Calculated properties

LiC in Immm, (100) surface, 5.4 Å film by LAK (remark: doubtful: it includes the strain energy of another functional's geometry) => γ_surf 0.60 J/m2
rhombohedral SnPbSeTe(11-20) surface in No. 160, 6.6 Å film by DFT (PBEsol) => γ_surf 0.45 J/m2